- wurtzite aluminum nitride, C replacing N (CN), Q = +1, S = 1, ~C1: r2SCAN on HSE06 geometries net spin on all the Al atoms 0.20 electrons, net spin on all the C atoms 1.19 electrons, net spin on all the N atoms 0.61 electrons
- alpha-aluminum oxide, N replacing O (NO), spin-1/2 center with charge 0 and roughly C2 symmetry: DD-PBE0 on HSE06 geometries net spin on all the Al atoms 0.03 electrons, net spin on all the N atoms 0.83 electrons, net spin on all the O atoms 0.14 electrons